| formula | symmetry | theory | hyperbolic window width [eV] | average imaginary part of the interband relative permittivity (800–2500 nm) |
|---|---|---|---|---|
| orthorhombic intermetallic Sr5CaMg6 | Immm | r²SCAN | 0.00 | 15 |